H_i in the interfacial region of GeO$_2$ on Ge(001), depth of 1.9 Å in amorphous GeO$_2$ from interface 2, 1 O neighbor(s) in charge state +1, 1 Ge neighbor(s) in charge state -1
functional: DFT-HSE06
remark: one site in one model; shallow levels aren't counted
charge state of lowest formation energy over the whole Ge band gap: 1 e